Calculated properties

crystal & system & method & remark & electric quadrupole interaction constant C_Q(⁶⁷Zn) [MHz] \\
\hline
InGaZnO$_4$ in the amorphous state & Zn atom (bonded to 5 O; 3.98 Å from the defect) at an O vacancy (charge 0; the missing O was bonded to 3 In and 1 Ga; nearest metals Ga at 1.4 Å, In at 1.9 Å, In at 2.2 Å, In at 2.6 Å and Ga at 3.4 Å) & HSE06 on r2SCAN geometries & such values missed their lab check; a learned potential made the glass & 14.1 \\